First-principles data

Compound, Symmetry, System, Theory, Remark, Result
gaseous AuMe(PH3)⁺, -, "doublet, cation of: methyl(phosphine)gold", ωB97X-D3(BJ), -, Hirshfeld charge on Au 0.38 e; Hirshfeld fragment charge of the CH3 ligand 0.20 e; Hirshfeld charge on PH3 0.42 e; integrated spin density on the Au atom (Hirshfeld partitioning) 0.31; Hirshfeld-partitioned spin population of the methyl fragment 0.65; PH3 ligand spin population (Hirshfeld) 0.05
Li3In2, R-3m, relaxed using the r2SCAN functional, r2SCAN+SOC + Boltzmann transport with a constant mean free path, not checked against measurements, "relative resistivity change in a transverse magnetic field (orbital effect, averaged over three axes, B times mean free path of 100 T nm) 0.64 %; relative resistivity change in a transverse magnetic field (orbital effect, averaged over three axes, B times mean free path of 1000 T nm) 21 %; longitudinal orbital MR ratio [ρ(B) − ρ(0)]/ρ(0) at Bℓ = 100 T nm, three-axis mean 0.32 %; longitudinal orbital MR ratio [ρ(B) − ρ(0)]/ρ(0) at Bℓ = 1000 T nm, three-axis mean 16 %"
"hydroxylated α-cristobalite SiO2(101) (single silanols, 4.9 OH/nm²)", -, "C atom (in C10H26HfN3; bonded to 2 H, N and C; one of 5 alike) of the adsorbed product of the step O-Hf(NEt2)3* → O-Hf(NHEt)(NEt2)2* + CH2=CH2 (earlier: Hf(NEt2)4 binds at O-H and loses NEt2 as HNEt2), adsorbed at a surface density of 0.61 × 10¹⁴ per cm²", r2SCAN ΔSCF on r2SCAN+rVV10 geometries, not checked against measurements; the product may have lower forms, "core-level C 1s binding-energy shift (relative to C bonded to 2 H, N and C in gaseous Hf(NEt2)4) 0.14 eV; initial-state part of the C 1s shift (relative to C bonded to 2 H, N and C in gaseous Hf(NEt2)4) 0.52 eV; final-state (screening) part of the C 1s shift (relative to C bonded to 2 H, N and C in gaseous Hf(NEt2)4) -0.38 eV"
TiN, Fm-3m, Mn_Ti at the unstable stacking fault along the 1/2[1-10] slip path on (110), RPBE on r2SCAN geometries, not checked against measurements, segregation energy at the site closest to the fault plane (negative = bound) -0.609 eV
the gas-phase reaction MoCl4(NCMe)2 + NH3 → MoCl3(NH2)(NCMe)2 + HCl, -, NCMe: acetonitrile, PBE0-D3(BJ), not checked against measurements, "298 K reaction enthalpy 44.7 kJ/mol; ΔrS(298 K, 1 bar) 13 J/(mol K)"
layer of H adatoms on the Si-terminated (111) surface of CoSi2, -, supercell area of 1.12 nm², RPBE//rev-vdW-DF2, not checked against measurements, "mean formation energy per adsorbate at 0.9 per nm², against H2(g) -0.27 eV; mean formation energy per adsorbate at 2.7 per nm², against H2(g) -0.30 eV; mean formation energy per adsorbate at 5.4 per nm², against H2(g) -0.24 eV; mean formation energy per adsorbate at 10.8 per nm², against H2(g) -0.19 eV; mean formation energy per adsorbate at 13.5 per nm², against H2(g) -0.18 eV; mean formation energy per adsorbate at 16.1 per nm², against H2(g) -0.11 eV"
reaction NH2* + O* → NH* + OH* on Si-terminated Mo3Si(110), -, -, harmonic transition-state theory on optB88-vdW//rev-vdW-DF2, the same calculation in rev-vdW-DF2 missed its lab check on barriers; a lower minimum lies just before the saddle, "log10 of the site-normalized forward rate constant in s⁻¹ at unit coverages, 200 °C 6.3; log10 of the site-normalized forward rate constant in s⁻¹ at unit coverages, 300 °C 7.5; log10 of the site-normalized forward rate constant in s⁻¹ at unit coverages, 400 °C 8.4"
wurtzite AlN, P63mc, "Fe migration by the vacancy mechanism, path: the lowest for long-range travel within one plane, on Al's site, paired with a vacancy of Al, charge -3", HSE06 hybrid DFT, a rival form or path lies close; the supercell may bias an open shell's anisotropy; not checked against measurements, "rate of change of the diffusion barrier with equibiaxial tensile strain in the (001) plane 165 meV/%; minimum strain derivative of the migration barrier over orientations, uniaxial stress along [100] (tensile strain positive) 7 meV/%; largest (most positive) strain coefficient of the migration energy among orientations, under uniaxial tension along [100] 161 meV/%"